Simulation summary

gaseous B(O)H, name: hydridooxoboron; binary-encounter-Bethe (BEB) theory on Hartree-Fock orbitals with an ωB97M-V threshold (remark: not checked against measurements); kiz (Maxwellian, Te = 2 eV): 2.1e-17 m³/s; kiz (Maxwellian, Te = 3 eV): 2.8e-16 m³/s; kiz (Maxwellian, Te = 5 eV): 2.7e-15 m³/s; kiz (Maxwellian, Te = 10 eV): 1.8e-14 m³/s
amorphous SiO2 surface bearing 4.1 OH groups per nm², bis(tert-butylimido)bis(dimethylamido)molybdenum adsorbed on a full inhibitor layer of (dimethylamino)trimethylsilane (bound by SiMe3(NMe2) + H* → SiC3H9* + C2H7N; 2.8 per nm²), 1.45 nm² slab cell, gas phase at 10 Pa; transition-state theory on r2SCAN+rVV10 (remark: not checked against measurements; one patch of a glass that a learned potential made; the slab has a lower form; with estimated vibrations); log₁₀ of the equilibrium fractional surface coverage of the undissociated molecule at 250 °C, reactions excluded: -10.3
a-InGaZnO (In:Ga:Zn = 2:1:1), Ga atom (with a share of the trapped electrons; neighbours O at 1.88, 1.92 and 1.98 Å; nearest metal In at 2.69 Å; 1.51 Å from the defect) at an O vacancy (charge 0; the missing O was bonded to 1 In, 1 Ga and 1 Zn; nearest metals Ga at 1.5 Å, In at 1.9 Å, Zn at 2.5 Å, Ga at 3.4 Å and Zn at 3.5 Å); HSE06 on r2SCAN geometries (remark: such values missed their lab check; a learned potential made the glass); ⁷¹Ga QCC (C_Q): -21.8 MHz; η (EFG): 0.86
wurtzite Al0.67Sc0.33N with La on 8.33% of the cation sites, (0001) film at +1% biaxial strain, one quasi-random Al28Sc16La4N48 cell, single domain; r2SCAN meta-GGA (remark: not checked against measurements); stiffness coefficient C11: 247 GPa; stiffness coefficient C12: 129 GPa; stiffness coefficient C13: 118 GPa; stiffness coefficient C33: 197 GPa; stiffness coefficient C44: 87 GPa
LiF (100), reaction Li(CO)2* + F* → Li vacancy + LiF(CO)2(g) at a top Li atom (originally bonded to 5 F), 1.18 nm² supercell; HSE06-D3(BJ)//r2SCAN+rVV10 (remark: not checked against measurements; a state may be metastable); desorption energy of the volatile etch product: 2.19 eV
reaction Co(tmeda)Cl2* + SiCl3* → Co(tmeda)Cl* + SiCl4* on Co/Si-terminated CoSi(100), tmeda: tetramethylethylenediamine; harmonic transition-state theory on r2SCAN+rVV10//rev-vdW-DF2 (remark: the same calculation in rev-vdW-DF2 missed its lab check on barriers; the saddle has no imaginary mode on a rigid slab; the energy of spin polarization is rev-vdW-DF2's; may be too high, as its change with spin is borrowed; the barrier may be far too high, as the path may not begin at the reactant's lowest pose; the slab's lower magnetic state isn't used); log10 of the reverse rate constant in s⁻¹ at 300 °C, per site at unit coverages: 6.4
gas-phase dissociation AlF3(py) → AlF2(py) + F, py: pyridine; B2GP-PLYP-D3(BJ)//ωB97X-D3(BJ) (remark: not checked against measurements); bond dissociation energy (BDE) at 0 K: 7.13 eV
CuAl2 (I4/mcm), B on Cu's site; PBEsol + defect scattering theory (remark: not checked against measurements); Tr(Δρ0)/(3c) (c → 0): 2.81 μΩ cm per at.%
dissociative ionization of gaseous PO2Br into PO2 + Br⁺ + 2 e⁻ by electron impact; CCSD(T)//ωB97X-D3(BJ) (remark: not checked against measurements); Eth (thermochemical, 0 K): 14.45 eV
anatase-phase TiO2, epitaxial (001) film at -1% misfit strain, I41/amd symmetry, undistorted anatase axes with a ≤ b, single-domain state at 0 K, strain held fixed; DFT-LDA (remark: the same calculation in r2SCAN+rVV10 missed its lab check); out-of-plane differential permittivity averaged over fields from −1 to +1 MV/cm: 27.4; induced polarization along the film normal at E = 1 MV/cm: 2.34 μC cm⁻²; energy density ∫E dP on charging to 1 MV/cm along the surface normal: 1.17 J/cm³
the gas-phase dissociation H2O2 → OH + OH, parent molecule: hydrogen peroxide; B2GP-PLYP-D3(BJ)//ωB97X-D3(BJ) (remark: not checked against measurements); bond dissociation energy (BDE) at 0 K: 1.91 eV
amorphous Al2O3 surface bearing 7.2 OH groups per nm², reaction O-H* + SiH4 → O-SiH3* + H2, 1.11 nm² slab cell, gas phase at 10 Pa; transition-state theory on ωB97M-V//r2SCAN+rVV10 (remark: r2SCAN+rVV10 missed its lab check on sticking probabilities; a higher saddle may lie on the way; an unconfirmed saddle; an upper limit; from a constrained structure, not a true saddle; one patch of a glass that a learned potential made; other bonds change too; the slab has a lower form); common logarithm of the rate coefficient for the reverse process (per second) at 250 °C: -1.4; log10 γ (γ = reaction probability per collision) at 250 °C: -8.4